Calculated properties

Task: estimate the r²SCAN result for a phosphorus vacancy defect paired with a cadmium atom occupying a gallium lattice site in gallium phosphide (GaP) (charge state 0) (remark: such values missed their lab check, which had only other elements; one k-point can split like atoms by about 0.3 eV).
Answer: average change in gallium 2p binding energy from its perfect-crystal value for 2 atoms 2.6 Å from the defect center (initial-state approximation) 0.65 eV, initial-state shift in Ga 2p core-electron binding energy (ΔCEBE) from its perfect-crystal value, for a single atom 2.8 Å from the defect center 0.76 eV, initial-state P 2p ΔBE referenced to the defect-free host (1 atom, distance to defect center 3.2 Å, algebraic minimum over 2 nonequivalent sites at that distance) -0.42 eV, average initial-state P 2p core-level shift (CLS, binding-energy scale) from pristine bulk for 2 atoms in the shell 3.2 Å from the defect center, higher in value of the shell's 2 environments -0.36 eV, P 2p BE(defective) − BE(pristine), initial state only, 4-atom mean for the lower-valued of 2 kinds of site at 3.9 Å from the defect centre 0.07 eV and average initial-state P 2p core-level shift (CLS, binding-energy scale) from pristine bulk for 2 atoms in the shell 3.9 Å from the defect center, higher in value of the shell's 2 environments 0.14 eV

Q: What does rev-vdW-DF2 give for CH3CH(CH2)CH3 detachment on Al/Ru-terminated RuAl(110) (Al(CH3CH(CH2)CH3)(acac) → Al(acac) + CH3CH(CH2)CH3, all species adsorbed) (acac: acetylacetonate) (remark: this method puts whole depositions too far uphill)?
A: The energy of reaction with all species adsorbed separately is 0.21 eV.

Task: estimate the r2SCAN with HSE06 band edges result for an iron atom occupying an aluminum lattice site in rhombohedral lanthanum aluminate (R-3c, no. 167) (remark: a further charge may be stable; this method missed its lab check).
Answer: max. stable charge state q 2 e and minimum stable charge state -1 e

Task: estimate the HSE06 (partly with r2SCAN force constants) + T-matrix and Boltzmann transport result for gold in an interstitial position in zincblende Ge0.5Si0.5 (F-43m, no. 216) (ordered host, 1×10²⁰ defects per cm³ in charge state +1, excluding free-carrier scattering) (remark: the same calculation in r2SCAN missed its lab check on dopants that give free carriers; may not be converged in the phonon mesh; the real, disordered material conducts heat much less well; rough, as an atom is too loosely held to be harmonic).
Answer: lattice thermal conductivity κ_L at 300 K with the defect modeled as a massless force-constant perturbation 57.2 W/mK

Task: estimate the HSE06 ΔSCF on r2SCAN geometries result for Ga on Ge's site next to a vacancy of Ge in diamond-cubic Ge (Fd-3m) (at the measured lattice, charge -1, atom: Ge with 3 Ge at 2.51 Å, 2.0 Å from the defect) (remark: such values missed their lab check; the ground state's spin is unsure; one k-point can split like atoms by about 0.3 eV).
Answer: ΔBE(Ge 2p) vs. defect-free bulk -0.92 eV

Task: estimate the rev-vdW-DF2//r2SCAN+rVV10 result for the reaction Sc(OCH3)2* + F* → Sc vacancy + ScF(OCH3)2(g) at a top Sc atom (originally bonded to 6 F) on ScF3(100) at its sixfold site (1.62 nm² cell) (remark: not checked against measurements; includes a rearrangement of the surface; the vacancy's form may be peculiar to r2SCAN+rVV10).
Answer: desorption energy of the volatile etch product 4.51 eV

Q: What does rev-vdW-DF2//r2SCAN+rVV10 give for the reaction Si-H* + GaMe3 → Si-Me* + GaHMe2 (ligand's swap with surface hydrogen) on H/Si(100)-(2×1) with one H at each end of every dimer (cell area 1.18 nm²) (remark: not checked against measurements)?
A: The binding energy of the reactant to the surface (negative if bound) is -0.45 eV, the overall reaction energy ΔE (isolated reactants → isolated products) is -0.11 eV, the reaction energy from separated reactants to separated products at the most favorable site found is -0.17 eV, the reaction energy ΔE_r before product desorption, referenced to the separated reactants is -0.49 eV and the ΔE for desorption of the volatile product is 0.38 eV.

Q: What does harmonic transition-state theory on rev-vdW-DF2 give for the reaction Rh(EtCp)(CO)2* + O* → Rh(CO)2* + cyclo[C(CH2CH3)(O)CHCHCHCH]* on Rh(111) (remark: this method missed its lab check on barriers; a ligand is bound by another atom than usual; the saddle is only one stage's, and another may be higher; DFT didn't follow the whole path)?
A: The common logarithm of the rate constant of the back reaction in s⁻¹ per site, at 300 °C and unit coverages is -0.2.

Task: estimate the HSE06 + transition-state theory with r2SCAN prefactors result for H_i in a-In-Ga-Sn-O (In:Ga:Sn = 4:1:1) (per-site values, averaged) (remark: a learned potential made the glass; not checked against measurements).
Answer: log10(rate/s⁻¹) at T = 100 °C, Grotthuss-type proton hop from O to O with the lowest barrier, charge +1 3.2, log10(rate/s⁻¹) at T = 250 °C, Grotthuss-type proton hop from O to O with the lowest barrier, charge +1 6.1 and log10(rate/s⁻¹) at T = 400 °C, Grotthuss-type proton hop from O to O with the lowest barrier, charge +1 7.7

Q: What does RPBE//rev-vdW-DF2 give for CH3C(CH2)O* → CH2C(CH2)O* + H* on Pt(111) (remark: not checked against measurements)?
A: The energy of reaction with all species adsorbed separately is 0.18 eV.

Q: What does RPBE//rev-vdW-DF2 give for H loss from SiH3N(CH3)2* to give SiH2N(CH3)2* and H* on the Si-terminated (112) facet of tetragonal-phase MoSi2 already carrying 19.4 Mo adatoms per nm² (supercell area of 1.24 nm²) (remark: the surface itself rearranges; the layer rearranges into a lower form than its reference; the barrier may be far too high, as the top wasn't joined to the reactant; no saddle, as the path falls straight to the products; further bonds break past the saddle)?
A: The E_max(proposed path) − E(gas-phase reactant) is -2.02 eV.

Task: estimate the r2SCAN molecular dynamics result for the recoil ejection of N from the surface of GaN(0001), with H on three in four of the top Ga atoms (N atom 2.31 Å below the topmost atom, with 4 N-Ga bonds to the surface, 11.93 eV recoil along the outward surface normal, 1.05 nm² cell, 0 K, single trajectory).
Answer: atomic-sphere-projected spin magnetic moment of the nitrogen at 50.73 fs into the trajectory 1.74 μB, atomic-sphere-projected spin magnetic moment of the nitrogen at 67.12 fs into the trajectory 1.82 μB and atomic-sphere-projected spin magnetic moment of the nitrogen at 87.45 fs into the trajectory 1.89 μB

Q: What does r²SCAN give for scandium diffusion by exchange with a vacancy in cubic zirconium carbide (ZrC) (Fm-3m, no. 225) (on the Zr sublattice, in a pair with one Zr vacancy) (remark: not checked against measurements; a lower path may be missing; activation energies built on it missed their lab check)?
A: The activation energy for migration in three dimensions is 5.30 eV and the energy of the highest solute–vacancy exchange transition state above the lowest-energy solute–vacancy pair is 4.11 eV.

Q: What does HSE06 on r2SCAN geometries give for an In atom (bonded to 6 O at 2.08 to 2.23 Å) in amorphous indium-zinc oxide (5:1 In:Zn) (defect-free, melt-quenched sample 3) (remark: such values missed their lab check, which had only other elements; a learned potential made the glass)?
A: The ¹¹⁵In C_Q is 148 MHz.

Task: estimate the GGA-PBEsol result for halite-structure MgO with 2 Ge and 2 vacancies on the Mg sublattice per 16 formula units (most stable configuration found, fully relaxed, P4mm symmetry, pseudocubic a ≤ b ≤ c) (remark: not checked against measurements; functionals disagree on whether it's polar; includes local shifts around the defects).
Answer: mean Mg polar displacement ⟨u_a⟩ 0.011 Å, avg. Mg polar shift ∥ b 0.000 Å, average polar displacement of Mg along c 0.000 Å and ionic polarisation using formal charges 4.9 μC/cm2

Task: estimate the r²SCAN result for a silicon atom occupying a gallium lattice site paired with a silicon atom occupying an arsenic lattice site in gallium arsenide (GaAs) (charge 0, atom: Si with 1 Si at 2.34 Å and 3 As at 2.40 to 2.41 Å, part of the defect).
Answer: net Bader charge on Si in the ground state 0.75 e

Q: What does r²SCAN give for Co at the Mo(110)/N-terminated wurtzite AlN(000-1) coincidence interface (1 solute per 0.84 nm², 6:5 surface unit cell match, twist angle 19.5°, AlN strain 1.4% and -0.6%) (remark: not checked against measurements; an idealized interface, with no sites tried inside the AlN)?
A: The solute free-surface segregation energy, Mo fracture surface vs bulk Mo substitutional site (negative if favourable) is -0.46 eV.

Q: What does LAK with a full core hole on r2SCAN geometries give for an O atom (neighbours Ga at 1.86 Å (which has 4 O), Ga at 2.04 Å (5 O), Zn at 2.14 Å (5 O), In at 2.41 Å (6 O); 2.33 Å from the defect) at an O vacancy (charge +2; the missing O was bonded to 2 Ga and 1 Zn; nearest metals Ga at 2.0 Å, Zn at 2.2 Å, Ga at 2.2 Å, Ga at 2.9 Å and Ga at 2.9 Å) in amorphous InGaZnO_x (In/Ga/Zn molar ratio 1/3/2) (1 eV broadening, energies calibrated against the measured ZnO peak) (remark: such values missed their lab check; a learned potential made the glass)?
A: The rising-edge energy at 0.25 Mb in the O K-edge absorption spectrum is 532.28 eV, the centre of gravity of the oxygen K-edge X-ray absorption spectrum over 528–548 eV is 538.08 eV, the O K-edge XANES peak energy (peak 1 of 2) is 534.1 eV and the O K-edge absorption peak energy (2nd of 2 peaks) is 538.5 eV.

Q: What does r2SCAN+rVV10 give for a surface Ti atom (bonded to 5 N, and to F of the adsorbate; 0.1 Å below the adsorbate-free surface's top heavy atom; one of 4 alike) beside the adsorbed product of the step WF5* → WF4* + F* (earlier: WF6 dissociates at its bond to F) on bare TiN(100) (coverage 0.86 per nm²) (remark: the product may have lower forms)?
A: The min. Ti-N bond distance is 2.02 Å, the length of the longest titanium–nitrogen bond is 2.17 Å and the distance from surface Ti to the bonded F atom of the adsorbate is 2.06 Å.

Q: What does HSE06-D3(BJ) on r2SCAN+rVV10 geometries give for an antiparallel bilayer of CdI2-type ZnI2 sliding from AbC AcB to AbC BaC stacking (sites lettered from the bottom, anions in capitals) (remark: not checked against measurements)?
A: The change in the electrostatic potential discontinuity, top-side minus bottom-side vacuum is -9.9 mV and the out-of-plane 2D switchable polarisation (magnitude of ΔP_z/2) is 0.044 pC/m.

Q: What does r2SCAN+rVV10 give for an isolated Ni adatom at the A-type step (square microfacet) of Os(0001)?
A: The d_NN(Os) at the step foot is 2.44 Å, the Bader charge at the step's foot is 0.09 e and the absolute Hirshfeld spin moment at the foot of the step is 0.01 μB.

Task: estimate the ωB97M-V/C-PCM//B3LYP-D4 result for aqueous-phase B–O bond scission by OH⁻ in the borosilicate glass model cluster [BF3-OSiH3]⁻ (3 additional explicit water molecules, 1 M etchant, direct pathway without adduct formation) (remark: this method missed its lab check; the change with temperature is unreliable; continuum solvation is poor at so high a charge).
Answer: log₁₀(k_TST/s⁻¹) per bond (80 °C, [etchant] = 1 M) -18.4

Task: estimate the r2SCAN-D4//ωB97X-D3(BJ) result for Nb(N(CH3)2)5(g) + HI(g) → Nb(N(CH3)2)4I(g) + HN(CH3)2(g) (remark: the same calculation in ωB97M-V missed its lab check on transition metals' reaction enthalpies).
Answer: enthalpy of reaction at 298 K -99.7 kJ mol⁻¹

Task: estimate the rev-vdW-DF2//r2SCAN+rVV10 result for the ligand transfer F* + HCl → Cl* + HF, which hands Cl to a top Sn atom (originally bonded to 5 O and 1 F) on fluorinated (110) face of rutile-phase SnO2 carrying 9.3 fluorine atoms per square nanometer (1.29 nm² supercell) (remark: r2SCAN+rVV10 missed its lab check on barriers; sensitive to the slab's thickness).
Answer: ΔE‡ relative to the adsorbed state 0.84 eV, TS energy relative to separated reactants 0.56 eV, reverse activation barrier relative to the adsorbed products 1.10 eV and overall barrier including desorption (largest rise from any state to a later one) 0.84 eV